crystal; space group; system; theory; calculated smallest direct gap [eV]
C4H8N2S2; C2/c; under an applied pressure of 4 GPa; HSE06+D3; 5.056